First-principles data

## Al2O3 layer on the (001) surface of silicon, Si atom (bonded to 4 Si at 2.35 to 2.37 Å; 5.6 Å from the defect's centre; 8.6 Å into the Si from the other interface) at interstitial H (charge -1; 7.4 Å into the Si from the interface) in a stack
r2SCAN ΔSCF on HSE06 geometries results
remark: atoms' shifts narrowly missed their lab check; one small model of the interface; the frozen core made Si's shifts 12% too large in test molecules
core-level Si 2p binding-energy shift (relative to the mean line inside the Si without the defect): -0.33 eV

## nitrided SiO2 on the polar faces of 4H-SiC, Si atom (bonded to 3 O at 1.63 to 1.64 Å and 1 Si at 2.56 Å; 1.4 Å from the defect's centre; 4.1 Å into the amorphous SiO2 from the interface at the C face (000-1) of 4H-SiC) at an O vacancy (charge 0; 5.4 Å into the amorphous SiO2 from the interface at the C face (000-1) of 4H-SiC) in a stack
HSE06 ΔSCF results
remark: atoms' shifts narrowly missed their lab check; one small model of the interface; the frozen core made Si's shifts 12% too large in test molecules
core-level Si 2p binding-energy shift (relative to the same atom without the defect): -0.56 eV